DFT results

crystal & case & functional & remark & result \\
\hline
hydroxylated α-cristobalite SiO$_2$(101) with 4.9 single silanols per nm² & reaction O-As(OEt)2* + Sb(SiMe3)3 → O-As(OEt)(Sb(SiMe3)2)* + SiMe3(OEt) (ligand swap with a co-reactant; following O-H* + As(OEt)3 → O-As(OEt)2* + EtOH; the grafted As is bonded to one O of the surface), 1.63 nm² cell & ωB97M-V//r2SCAN+rVV10 & not checked against measurements & adsorption energy before reaction (negative if bound) -0.90 eV; reaction energy (from the separated reactants to the separated products) -0.78 eV; reaction energy (from the separated reactants to the separated products, at the best site found) -0.91 eV; reaction energy (from the separated reactants to the adsorbed products, before desorption) -1.22 eV; desorption energy of the gaseous product 0.44 eV \\
Br-terminated Si(100)-(2×1) (one Br per dimer atom) & etch step (*Si)2(*SiBr)SiBr + F2(g) → (*Si)2SiBrF + *SiBrF (F2 breaking the Si-Si dimer bond), 1.18 nm² cell & r2SCAN+rVV10 & not checked against measurements & adsorption energy before reaction (negative if bound) -0.18 eV; reaction energy (from the separated reactants to the product) -6.42 eV; reaction energy (from the separated reactants to the product, at the best site found) -6.50 eV \\